Simulation summary

Al(CH3CH(CH2)CH3)2Cl → Al(CH3CH(CH2)CH3)Cl + CH3CH(CH2)CH3 (all species adsorbed, Ni2Al3(10-11), Al termination) by harmonic transition-state theory on r²SCAN+rVV10//rev-vdW-DF2 (remark: the same calculation in rev-vdW-DF2 missed its lab check on barriers) => log10 of the forward rate constant in s⁻¹ at 200 °C 7.7, log10 of the forward rate constant in s⁻¹ at 300 °C 8.6, log10 of the forward rate constant in s⁻¹ at 400 °C 9.2, log10 of the reverse rate coefficient in s⁻¹ per surface site at 300 °C, for unit coverages of the reacting species 4.8, log10 of the reactive sticking probability at 300 °C 0.0
the reaction Al(acac)Cl2* → Al(acac)Cl* + Cl* on Al/Cu-terminated η2-CuAl(001) (axes b < c < a), acac: acetylacetonate by harmonic transition-state theory on r²SCAN+rVV10//rev-vdW-DF2 (remark: the same calculation in rev-vdW-DF2 missed its lab check on barriers; the saddle has no imaginary mode on a rigid slab) => log10 of the forward rate constant in s⁻¹ at 200 °C 11.6, log10 of the forward rate constant in s⁻¹ at 300 °C 11.7, log10 of the forward rate constant in s⁻¹ at 400 °C 11.8, log10 of the reverse rate coefficient in s⁻¹ per surface site at 300 °C, for unit coverages of the reacting species 9.0, log10 of the reactive sticking probability at 300 °C 0.0
reaction Ru(Me-amd)2(CO)2* → Ru(Me-amd)2(CO)* + CO* on Ru(0001) precovered with 5.0 CH3 per nm², 1.59 nm² cell, Me-amd: N,N'-dimethylacetamidinate by harmonic transition-state theory on RPBE//rev-vdW-DF2 (remark: may be too fast, as any rise to the separated fragments isn't counted; the reactant is unbound in this method, so this means little) => log10 of the forward rate constant in s⁻¹ at 200 °C 8.5, log10 of the forward rate constant in s⁻¹ at 300 °C 9.4, log10 of the forward rate constant in s⁻¹ at 400 °C 10.1
CH3N(CH3)CH2CH2N(CH2)CH2* dissociation into CH3N(CH3)CH2CH2NCH2* and CH2* on the Co/Si-terminated CoSi2(110) surface by harmonic transition-state theory on r²SCAN+rVV10//rev-vdW-DF2 (remark: the same calculation in rev-vdW-DF2 missed its lab check on barriers) => log10 of the forward rate constant in s⁻¹ at 200 °C 7.4, log10 of the forward rate constant in s⁻¹ at 300 °C 8.5, log10 of the forward rate constant in s⁻¹ at 400 °C 9.2, log10 of the reverse rate coefficient in s⁻¹ per surface site at 300 °C, for unit coverages of the reacting species -2.2
reaction Rh(MeCp)* + O* → Rh* + cyclo[C(CH3)(O)CHCHCHCH]* on Rh(100) by harmonic transition-state theory on optB88-vdW//rev-vdW-DF2 (remark: the same calculation in rev-vdW-DF2 missed its lab check on barriers; a ligand is bound by another atom than usual; an adsorbate's ring lies on the surface, and has nearly left its metal; the saddle is only one stage's, and another may be higher; DFT didn't follow the whole path) => log10(k_f/s⁻¹) at 200 °C, per site at unit coverages -6.0, log10(k_f/s⁻¹) at 300 °C, per site at unit coverages -2.7, log10(k_f/s⁻¹) at 400 °C, per site at unit coverages -0.4
reaction CH3O* + NH3* → CH3OH* + NH2* on the Hf/N-terminated HfN(100) surface by harmonic transition-state theory on r²SCAN+rVV10//rev-vdW-DF2 (remark: the same calculation in rev-vdW-DF2 missed its lab check on barriers; a lower minimum lies just before the saddle) => log10(k_f/s⁻¹) at 200 °C, per site at unit coverages 0.8, log10(k_f/s⁻¹) at 300 °C, per site at unit coverages 2.6, log10(k_f/s⁻¹) at 400 °C, per site at unit coverages 4.0
the reaction Si3H8* → SiH3SiHSiH3* + H* on Co/Si-terminated CoSi(100) precovered with 3.2 Me-amd per nm², 1.56 nm² cell, Me-amd: N,N'-dimethylacetamidinate by harmonic transition-state theory on rev-vdW-DF2 (remark: this method missed its lab check on clean surfaces' barriers; it may split as it lands; the layer has a lower arrangement that the search missed; the barrier may be far too high, as the path may not begin at the reactant's lowest pose) => log10 of the forward rate constant in s⁻¹ at 200 °C -1.1, log10 of the forward rate constant in s⁻¹ at 300 °C 1.0, log10 of the forward rate constant in s⁻¹ at 400 °C 2.5
surface reaction cyclo[CH(CH3)CH2CH2CH2CH2](ads) → cyclo[C(CH3)CH2CH2CH2CH2](ads) + H(ads) on Ir(100) by harmonic transition-state theory on optB88-vdW//rev-vdW-DF2 (remark: the same calculation in rev-vdW-DF2 missed its lab check on barriers) => log10 of the forward rate constant in s⁻¹ at 200 °C 6.2, log10 of the forward rate constant in s⁻¹ at 300 °C 7.3, log10 of the forward rate constant in s⁻¹ at 400 °C 8.1, log10 of the reverse rate coefficient in s⁻¹ per surface site at 300 °C, for unit coverages of the reacting species 5.6, log10 of the reactive sticking probability at 300 °C -1.2